First-principles data

reduced-density amorphous InGaZnO$_{4}$ (ρ = 5.53 g cm⁻³), Zn atom (with a share of the trapped electrons; neighbours O at 1.97, 1.98 and 2.10 Å; nearest metal Ga at 2.34 Å; 3.58 Å from the defect) at interstitial H (charge -1; as a hydroxyl; nearest metals In at 2.5 Å, Ga at 2.6 Å, In at 2.8 Å, In at 2.8 Å and Zn at 2.9 Å) | LAK ΔSCF on r2SCAN geometries (remark: not checked against measurements; a learned potential made the glass; it may ionize in a larger cell; metals trap two of the electrons, and in HSE06 such forms are almost never as stable as charge +1; without the cell's charged background, about 0.2 eV higher per unit of positive charge) | Zn 2p XPS binding energy shift vs. the mean over Zn atoms in the defect-free film -0.31 eV